Calculated properties

O4 V1 Y1 [Cmcm, orthorhombic], point defect Y_i, under the most favorable growth conditions for the defect by r2SCAN with HSE06 band edges (remark: further charges may be stable) -> formation energy (charge +1, Fermi level at VBM) -1.05 eV
As1 O4 Sb1 [P21/m, monoclinic], point defect V_O, defect at 4f (0.18, 0.56, 0.22), synthesis conditions under which it forms most readily by r2SCAN+rVV10 with HSE06 band edges (remark: further charges may be stable) -> formation energy (charge +1, Fermi level at VBM) -0.14 eV, formation energy (charge 0, Fermi level at VBM) 0.40 eV
zircon-type ScAsO4 [I41/amd], interstitial O, in the growth that favours it most by r2SCAN with HSE06 band edges (remark: further charges may be stable) -> formation energy (charge +2, Fermi level at VBM) 0.61 eV, formation energy (charge +1, Fermi level at VBM) 2.06 eV
Ba2HfTiO6 [P4mm], Hf on Ti's site, in the growth that favours it most by r2SCAN with HSE06 band edges -> formation energy (charge 0, Fermi level at VBM) 0.23 eV
Bi1 F5 [I4/m, tetragonal], point defect Sb_Bi, chemical potential limit: equilibrium with host decomposition phases by r2SCAN+rVV10 with HSE06 band edges -> formation energy (charge +1, Fermi level at VBM) -1.18 eV, formation energy (charge 0, Fermi level at VBM) 0.25 eV
zincite (ZnO), point defect Hf_Zn, under the most favorable growth conditions for the defect by r2SCAN with HSE06 band edges (remark: further charges may be stable) -> formation energy (charge +2, Fermi level at VBM) -3.26 eV, formation energy (charge +1, Fermi level at VBM) -0.86 eV, formation energy (charge 0, Fermi level at VBM) 1.64 eV
Ba1 Ge1 O6 Te1 [P312, trigonal], point defect O_i, under the most favorable growth conditions for the defect by r2SCAN with HSE06 band edges -> formation energy (charge +2, Fermi level at VBM) -0.16 eV, formation energy (charge +1, Fermi level at VBM) 0.84 eV
Bi1 Ga1 O6 Te1 [P312, trigonal], point defect Cr_Ga, under the most favorable growth conditions for the defect by r2SCAN with HSE06 band edges (remark: further charges may be stable) -> formation energy (charge 0, Fermi level at VBM) -0.01 eV